Simulation summary

interstitial H near the interface of GeO2 on Ge(111) (2.9 Å into the Ge from interface 1, bonded to 1 Ge at charge +1, bonded to 1 Ge at charge -1) was studied in r2SCAN (remark: one site in one model; the same calculation in HSE06 missed its lab check), where its defect level (0/-1) above E<sub>V</sub> of germanium equals 0.14 eV.
Within HSE06, V_Ge near the HfO<sub>2</sub>/Ge(001) interface (Ge side of interface 1 (upper Ge(001) face adjoining HfO<sub>2</sub>), depth 3.2 Å, site with 4 Ge neighbors) (remark: one site in one model; one charge is only metastable; includes a wider rearrangement of the stack; not converged with the cell's size; this method missed its lab check) is found to have a defect level (-1/-2) above E<sub>V</sub> of germanium of 0.76 eV, an E<sub>CBM</sub>(Ge) − ε(-1/-2) of -0.10 eV, a (-1/-2) charge transition level above the a-HfO<sub>2</sub> VBM of 2.61 eV and an E<sub>C</sub> − E<sub>t</sub> (-1/-2, a-HfO<sub>2</sub>) of 2.94 eV.
interstitial hydrogen near the interface between Al<sub>2</sub>O<sub>3</sub> and Ge(001) (0.5 Å into the amorphous Al2O3 from interface 2, the lower (001) face of Ge against Al2O3, bonded to 1 O at charge +1, bonded to 1 O at charge -1) was studied in TASK (remark: one site in one model; the H stays a proton, with its electrons on the stack's own atoms; not converged with the cell's size; the same calculation in HSE06 missed its lab check), where its defect level (+1/-1) above E<sub>V</sub> of germanium equals 0.65 eV.